Computed values

When neutral vanadium on the Hf site (site 2 of 2) in orthorhombic Hf2TiVO8 (space group Pmmm) (36 atoms/cell) is calculated with N12-SX, the calculated gap between filled and empty levels is 2.025 eV, the net spin moment of the cell is 4 μB and the largest spin moment on one atom is 0.982 μB. We ran EAM (force field) on trigonal Co4Ag5Cu3 (space group P3m1) and found that its shear modulus (Hill average) is 39.48 GPa, its Young's modulus (Hill average) is 107.2 GPa, its elastic constant C11 is 182.4 GPa, its elastic constant C12 is 109.5 GPa, its elastic constant C13 is 85.04 GPa and its elastic constant C33 is 202.6 GPa. When an In-for-Cd substitution (In_Cd) (site 1 of 2) in rhombohedral ordered Cd0.5Zn0.5S0.75Se0.25 (space group R3m) (1 out of 8) is calculated with DFT (r2SCAN), the substitution energy is 1.21 eV. When a (110)-oriented monoclinic Tl2ReCl2Br4 surface (space group C2/m) (film thickness 17.2 Å) is calculated with hybrid DFT (HSE06) (remark: not the ground state), the net magnetic moment is 0.33 μB per atom. When a free-standing 2D crystal of monoclinic NbSn2S4Se2 (space group C2/m) (1-layer) is calculated with HISS, the calculated band gap is 0.00 eV. We ran hybrid DFT (HSE06) on a (100)-oriented tetragonal KLi2SbSe4 surface (space group I-42m) (film thickness 7.0 Å) and found that its mean distance to the nearest neighbour is 2.603 Å, its distance between the film's outermost nuclei is 6.403 Å and its shortest distance between two atoms is 2.450 Å. When a Ga-for-Si substitution (Ga_Si) in tau4-FeAl3Si2 (space group Pbcn) (1 out of 8) is calculated with DFT (PBEsol), the substitution energy is 0.31 eV. We ran PET-MAD-S 1.6 (machine-learned potential) on a Sb-for-Sn substitution (Sb_Sn) in orthorhombic ordered Sn0.2Si0.8 (space group Imm2) (1 out of 10) and found that its substitution energy is 0.20 eV. We ran DFT (PBEsol) on the (100) surface of In3BiSe (space group P21/m) (6.5 Å film) and found that its work function is 4.19 eV. When Na3LaCl6 (space group R-3) is calculated with DFT (r2SCAN), the formation energy is -2.33 eV per atom. When an As-for-P substitution (As_P) in chalcopyrite CdGeP2 (1 out of 16) is calculated with PET-OMat-S (machine-learned potential), the substitution energy is 0.11 eV. We ran hybrid DFT (HSE06) on a (101)-oriented tetragonal Mg4ZrAg5 surface (space group P4/mmm) (film thickness 12.4 Å) (remark: doubtful) and found that its work function is 3.78 eV. When triclinic LiMgRh2Zn2 (space group P1) is calculated with hybrid DFT (HSE06), the calculated band gap is 0.00 eV. We ran r2SCAN+D3(BJ) on tetragonal WRu5Si4 (space group P4/mmm) and found that its density of states within about 0.4 eV of the Fermi level is 0.280 states/eV per atom. When a neutral Sn-site vacancy (V_Sn) in monoclinic PbSn2S2Se (space group P21) (24 atoms/cell) is calculated with rev-vdW-DF2 (remark: doubtful: the cell, or its vacuum, may be too small for this result), the calculated gap between filled and empty levels is 0.000 eV. When orthorhombic Ba4Cu3Zn (space group Pmm2) is calculated with hybrid DFT (HSE06), the calculated band gap is 0.00 eV.